Simulation summary

pristine Ag(111), surface Ag atom (bonded to H and 9 Ag, and to N of the adsorbate; 0.1 Å above the adsorbate-free surface's top heavy atom) beside the adsorbed product of the step N2H4 → NHNH2* + H* (N2H4 dissociates at a bond to H), coverage 0.87 per nm² by RPBE ΔSCF on r2SCAN+rVV10 geometries (remark: the product may have lower forms) → Ag 3d5/2 binding energy (referenced to the Fermi level, calibrated to one measured line) 368.06 eV, silver 3d5/2 core-electron binding energy shift (ΔCEBE) from the same level in the substrate -0.26 eV